diamond cubic silicon, chromium–tin complex (Cr<sub>i</sub>–Sn<sub>Si</sub>), charge +1, spin 5/2, about C2v symmetry, nucleus: Si with 4 Si at 2.33 to 2.42 Å and 1 Cr at 2.48 Å, 2.48 Å from the atom with the most spin, mean of 2 alike | PBEsol on HSE06 geometries | Voronoi spin population of the atom: 0.128 electrons
ordered Hf<sub>0.5</sub>Zr<sub>0.5</sub>O<sub>2</sub> (space group Pc), platinum incorporated on the hafnium sublattice, polar orthorhombic phase, Hf and Zr in alternate (001) planes, charge -1, spin 1/2, about C1 symmetry, nucleus: Hf with 7 O at 2.06 to 2.25 Å, 3.57 Å from the atom with the most spin | DD-PBE0 on HSE06 geometries | Voronoi spin population of the atom: 0.000 electrons
4H-silicon carbide (space group P6<sub>3</sub>mc), oxygen–gallium complex (O<sub>i</sub>–Ga<sub>Si</sub>), 4H polytype, charge 0, spin 1/2, on the quasi-cubic site of Si, about Cs symmetry, nucleus: Si with 4 C at 1.81 to 1.88 Å, 1.81 Å from the atom with the most spin, mean of 2 alike | r2SCAN on HSE06 geometries | Voronoi spin population of the atom: 0.004 electrons
baddeleyite-type hafnia, tin–tin complex (Sn<sub>Hf</sub>–Sn<sub>Hf</sub>), charge +1, spin 1/2, about C1 symmetry, nucleus: O with 2 Sn at 2.05 to 2.10 Å and 1 Hf at 2.10 Å, 2.7 Å from the atom with the most spin | r2SCAN on HSE06 geometries | Voronoi spin population of the atom: 0.072 electrons
C-type yttria, bismuth incorporated on the yttrium sublattice, charge +1, spin 1/2, on the Y site with 6 O at a mean 2.28 Å, about S6 symmetry, nucleus: Y with 6 O at 2.22 to 2.37 Å, 3.55 Å from the atom with the most spin, mean of 6 alike | DD-PBE0 on HSE06 geometries (remark: this charge is never the stable one) | Voronoi spin population of the atom: 0.002 electrons
germanium-I, vanadium substitutional, at the measured lattice, charge -1, spin 1, about Td symmetry, nucleus: Ge with 3 Ge at 2.44 Å and 1 V at 2.47 Å, 2.47 Å from the atom with the most spin, mean of 4 alike | PBEsol on HSE06 geometries | Voronoi spin population of the atom: -0.008 electrons
alpha-aluminum oxide (space group R-3c), silicon–carbon complex (Si<sub>Al</sub>–C<sub>O</sub>), charge +2, spin 1/2, about C1 symmetry, nucleus: Si with 5 O at 1.78 to 1.92 Å and 1 C at 1.87 Å, part of the defect, 1.87 Å from the atom with the most spin | HSE06 | Voronoi spin population of the atom: -0.002 electrons | PAW-sphere s spin population of the atom: -0.005 electrons | PAW-sphere p spin population of the atom: -0.007 electrons | d-orbital spin population in the atom's PAW sphere: 0.002 electrons
zinc-blende Si<sub>0.5</sub>Ge<sub>0.5</sub> (space group F-43m), selenium incorporated on the silicon sublattice, an ordered alloy, charge +1, spin 1/2, about Td symmetry, nucleus: Ge with 4 Si at 2.40 Å, 6.6 Å from the atom with the most spin, mean of 12 alike | DD-PBE0 on HSE06 geometries | Voronoi spin population of the atom: 0.001 electrons
hexagonal lanthana (space group P-3m1), titanium incorporated on the lanthanum sublattice, charge +2, spin 1/2, about Cs symmetry, nucleus: La with 7 O at 2.33 to 2.76 Å, 2.76 Å from the atom with the most spin, mean of 2 alike | PBEsol on HSE06 geometries | Voronoi spin population of the atom: -0.004 electrons
zinc-blende gallium(III) arsenide, hydrogen–magnesium complex (H<sub>i</sub>–Mg<sub>Ga</sub>), charge -1, spin 1/2, about Cs symmetry, nucleus: Ga with 4 As at 2.41 to 2.47 Å, 4.86 Å from the atom with the most spin | PBEsol on HSE06 geometries (remark: this charge is never the stable one; not fully relaxed) | Voronoi spin population of the atom: 0.026 electrons
m-zirconium dioxide, niobium–germanium complex (Nb<sub>Zr</sub>–Ge<sub>Zr</sub>), charge 0, spin 1/2, about C1 symmetry, nucleus: Nb with 7 O at 1.94 to 2.30 Å, part of the defect, 3.88 Å from the atom with the most spin | PBEsol on HSE06 geometries (remark: this charge is never the stable one) | Voronoi spin population of the atom: 0.021 electrons
zinc-blende gallium(III) phosphide, hydrogen–tellurium complex (H<sub>i</sub>–Te<sub>P</sub>), charge +1, spin 1/2, about Cs symmetry, nucleus: P with 4 Ga at 2.36 Å, 2.36 Å from the atom with the most spin | HSE06 (remark: this charge is never the stable one) | Voronoi spin population of the atom: 0.039 electrons | PAW-sphere s spin population of the atom: 0.003 electrons | PAW-sphere p spin population of the atom: 0.016 electrons | d-orbital spin population in the atom's PAW sphere: 0.002 electrons